At the EAM (force field) level, WMo₂ [P1̄] (at 15 GPa) shows a V/N of 15.1 A^3/atom.